First-principles data

* ThSiI (P-3m1, #164): r2SCAN+rVV10 magnetic moment 0.00 μB/atom